First-principles data

According to hybrid DFT (HSE06), LiBeSb (P63mc) has a computed direct band gap of 1.77 eV.